Computed values

compound	symmetry	case	method	average nearest-neighbor distance [Å]	average of the 8 shortest interatomic distances from the Ti site [Å]
TiO2	Fm-3m	on the lattice of HfO2	r2SCAN	2.180	2.180